First-principles data

[HSE06 on r2SCAN geometries] amorphous InGaZnO4 of low density (5.53 g/cm³), H on metal at an O vacancy holding one H (charge -1; with two electrons trapped on metals) (remark: such values missed their lab check, which had only other elements; a learned potential made the glass; some sites may ionize in a larger cell; some sites aren't minima in HSE06; some sites include a lasting rearrangement of the glass; most sites are probably less stable than at charge +1): size of the quadrupole coupling C_Q of ²H (mean over the 5 sites where it's bonded to 1 In and 1 Ga) = 0.070 MHz